[r2SCAN + transition-state theory] H interstitial defect in a low-density amorphous InGaZnO4 network (4.75 g cm⁻³), structure 8, 168 atoms per cell (remark: a learned potential made the glass; the activation energy is too high, to judge by measurements): log10 of the defect diffusion coefficient in cm²/s at 100 °C, with the Fermi level at the CBM and trapping at charge -1 = -25.0, log10 of the defect diffusion coefficient in cm²/s at 200 °C, with the Fermi level at the CBM and trapping at charge -1 = -20.1, log10 of the defect diffusion coefficient in cm²/s at 300 °C, with the Fermi level at the CBM and trapping at charge -1 = -16.9, log10 of the defect diffusion coefficient in cm²/s at 400 °C, with the Fermi level at the CBM and trapping at charge -1 = -14.7
[ωB97X-D3(BJ)] gaseous CrOCl4, name: tetrachlorooxochromium: largest Cl–Cr–O bond angle = 108 °
[HSE06 ΔSCF on r2SCAN geometries] monoclinic HfO2 (P21/c), Pd on Hf's site, charge 0, atom: O with 3 Hf at 2.06 to 2.11 Å, 2.8 Å from the defect (remark: such values missed their lab check): O 1s XPS chemical shift vs. the equivalent site in the defect-free crystal = -0.75 eV, O 1s XPS chemical shift vs. the mean of all oxygen sites in the defect-free crystal = -0.49 eV
[DFT-HSE06] threefold-coordinated Si site (two Si neighbors, one O neighbor) with F added to its dangling bond near the HfO2/Si(001) boundary, distance from interface 2 0.6 Å, within Si, underside (001) face adjoining HfO2 (remark: one site in one model; shallow levels aren't counted; a lower structure may be missing): thermodynamically stable charge state across the entire band gap of Si = 0.00 e